TaSi2 in P6222, vacancy-assisted Hf migration, on Ta's site, paired with a vacancy of Ta; optB86b-vdW on r2SCAN geometries (remark: the same calculation in r2SCAN missed its lab check; an upper bound); diffusion activation energy at constant vacancy concentration 5.41 eV
orthorhombic Ta2Bi2SrO9 in Cmc21, Ir_Sr; r2SCAN with HSE06 band edges (remark: such peaks were too low in GaN); emission maximum assuming radiative electron capture by a center of charge +2 1.01 eV